Computed values

bare, unpassivated (-111) surface of the monoclinic polymorph of ZrO2, surface Zr atom (bonded to 6 O, and to F of the adsorbate; 0.8 Å below the adsorbate-free surface's top heavy atom; one of 2 alike) beside intact adsorbed ClF3, coverage 0.75 per nm²; HSE06 ΔSCF on r2SCAN+rVV10 geometries (remark: its lab check passed, but had no case like this; at best metastable, as a reacted form is lower; less sure for a transition metal in a compound); Zr 3d5/2 BE shift from the substrate signal: -0.03 eV